We ran HSE06 on Sc_Mg–B_Mg in MgO (q = +1, S = 1/2, approximate Cs symmetry) and found that its net unpaired spin on all boron atoms combined is 0.66 electrons, its net unpaired spin on all magnesium atoms combined is 0.05 electrons, its net unpaired spin on all oxygen atoms combined is 0.29 electrons and its net unpaired spin on all scandium atoms combined is 0.00 electrons.